Pnnm platinum digermanide (110)/Pm3̄m strontium titanate (100) junction by r²SCAN+rVV10 => shortest distance across 1.88 Å, interface dipole 2.85 eV
Fm-3m NdSe(100) on P-6m2 InSe(0001) by r²SCAN+rVV10 => shortest distance across 2.87 Å, interface dipole -2.15 eV
Pm3̄m cobalt aluminide (110)/Pmc2₁ InGaN₂(100) [wurtzite (11-20)] junction by r²SCAN+rVV10 => shortest distance across 2.05 Å, interface dipole 0.19 eV
Fd-3m LaRh2(110) on R-3m RbTmS2(10-11) by r²SCAN+rVV10 => shortest distance across 2.27 Å, interface dipole 1.48 eV
P4/mmm TiAlN2(110) [rock salt (100)] on P63mc BeO(10-10) by r²SCAN+rVV10 => shortest distance across 1.86 Å, interface dipole -0.24 eV
P6₃/mmc holmium(101̄0)/P3̄m1 barium magnesium niobate (011̄1) junction by r²SCAN+rVV10 => shortest distance across 2.28 Å, interface dipole 0.28 eV
I4/mmm diplatinum silicide (112)/R3m rubidium iodate (112̄0) junction by r²SCAN+rVV10 => shortest distance across 1.75 Å, interface dipole 1.42 eV
Fm3̄m scandium dodecaboride (100)/I4/mmm Ba₄As₂O(001) junction by r²SCAN+rVV10 => shortest distance across 2.14 Å, interface dipole 2.16 eV